{"compound": "Mo substituting for Rh at the coincidence interface of RhAl(110) with O-terminated α-quartz SiO2(0001)", "system": "one solute atom per 1.25 nm², matched at 10:6 surface cells, rotated by 0°, SiO2 strained by 0.9% and -1.1%", "method": "r2SCAN", "remark": "not checked against measurements; an idealized interface, with no sites tried inside the SiO2; the partner has distorted; the conductor would break within itself first; the fracture surfaces are metastable; the bare oxygen-rich face may have a lower form", "free-surface segregation energy from a substitutional site in bulk RhAl (negative if bound) (solute on the RhAl fracture surface) [eV]": -1.29}